Computed values

1. Pd2Sn4Sb (No. 166), neutral tin antisite on the antimony site, 28-atom cell, from the pure elements: HSE06 (remark: doubtful: it includes the strain energy of another functional's geometry) ΔEf -0.10 eV
2. HPN2 (P212121), neutral N vacancy (2-fold site), 32-atom cell, from the pure elements: MACE-MPA-0 (machine-learned potential) ΔEf 2.44 eV
3. Ni6CuGe (No. 187), neutral missing nickel atom (site 2 of 2), 24-atom cell, from the pure elements: PET-OMat-S (machine-learned potential) ΔEf 1.10 eV
4. TaW2Mo (No. 216), neutral missing tantalum atom, 32-atom cell, from the pure elements: TM (remark: doubtful: it includes the strain energy of another functional's geometry) ΔEf 4.92 eV
5. In2GaAlAs4 (No. 160), neutral aluminum antisite on the indium site (site 1 of 2), 32-atom cell, from the pure elements: PBEsol+D3 (remark: doubtful: it includes the strain energy of another functional's geometry) ΔEf -0.51 eV
6. Sc2Cu2Si3 (No. 11), neutral copper antisite on the scandium site (9-fold site), 28-atom cell, from the pure elements: r2SCAN ΔEf 3.36 eV
7. Ca3Pd2Sn3 (No. 2), neutral missing tin atom (3-fold site), 32-atom cell, from the pure elements: r2SCAN ΔEf 2.21 eV
8. Y6CoI10 (No. 2), neutral lithium interstitial, 34-atom cell, from the pure elements: PBEsol ΔEf -0.79 eV
9. TiSi3O8 (No. 5), neutral missing oxygen atom (site 1 of 4), 24-atom cell, from the pure elements: SevenNet-0 (machine-learned potential) ΔEf 5.50 eV
10. HfIrCoAl (F-43m), neutral Co-on-Hf antisite, 32-atom cell, from the pure elements: MACE-MPA-0 (machine-learned potential) ΔEf 2.08 eV
11. TiGaF5 (No. 15), neutral missing gallium atom, 28-atom cell, from the pure elements: LDA (remark: doubtful: it includes the strain energy of another functional's geometry) ΔEf 1.19 eV
12. Ni6GaAl5 (No. 65), neutral missing aluminum atom (site 3 of 3), 36-atom cell, from the pure elements: PET-OMat-S (machine-learned potential) ΔEf 2.51 eV